First-principles data

When the gas-phase dissociation SiH2(NMe2)2⁺ → SiH(NMe2)2⁺ + H is calculated with ωB97M-V//ωB97X-D3(BJ) (remark: not checked against measurements), the dissociation energy at 0 K is 1.59 eV.